compound & space group & theory & remark & K0 [GPa] \\
\hline
PtAl₄Si & R3̄m, No. 166 & PET-OMat-S (machine-learned potential) & - & 95 \\
TiVP & Pmmn, No. 59 & PBEsol & - & 195 \\
MnMo₃Co₄ & I4/mmm, No. 139 & MACE-MPA-0 (machine-learned potential) & - & 184 \\
ordered La₃AsSb₀.₅P₀.₅Bi & C2/m, No. 12 & MACE-MPA-0 (machine-learned potential) & - & 53 \\
ordered Sr₁.₅Ca₀.₅SO & P4/mmm, No. 123 & PBEsol & - & 66 \\
Fe₃RuAl₈ & Immm, No. 71 & PBEsol & doubtful: it relaxed to a cell whose proportions differ from the given one's by over 8% & 162 \\
ScZrSnC & P3̄m1, No. 164 & PBEsol & - & 118 \\
W₂CSi & Pmm2, No. 25 & PET-MAD-S 1.6 (machine-learned potential) & - & 266 \\